DFT results

## GaSc3Te6 in Cmc2_1, No. 36, vacancy on the Sc sublattice, Wyckoff site 8b, x = 0.18, y = 0.4, z = 0.11, growth conditions minimizing the defect formation energy
r2SCAN+rVV10 with HSE06 band edges results
formation energy ΔEf with the Fermi level at the center of the bandgap: 0.58 eV